{"compound": "monoclinic HfO2", "system": "Mg(Hf)-Sc(Hf) complex, lowest-energy structure taken separately for each charge", "method": "DD-r²SCAN", "remark": "not checked against measurements", "V_rel (q = 0) [Å^3]": 1.9}
{"compound": "α-cristobalite SiO2(101) with 4.9 single silanols per nm²", "system": "reaction O-Ti(C5H5)(NMe2)2* + NH3 → O-Ti(C5H5)(NH2)(NMe2)* + HNMe2 (co-reactant's ligand exchange; following O-H* + TiCp(NMe2)3 → O-Ti(C5H5)(NMe2)2* + HNMe2; the grafted Ti is bonded to one O of the surface), 1.63 nm² cell", "method": "HSE06-D3(BJ)//r²SCAN+rVV10", "remark": "r2SCAN+rVV10 missed its lab check on barriers; a higher saddle may lie on the way", "E_act (adsorbed reactants → TS) [eV]": 1.09, "barrier height measured from the separated reactants [eV]": 0.34, "reverse activation energy from an intermediate [eV]": 0.38, "effective activation barrier E_eff (maximum height of any state above any preceding state, desorption included) [eV]": 1.09}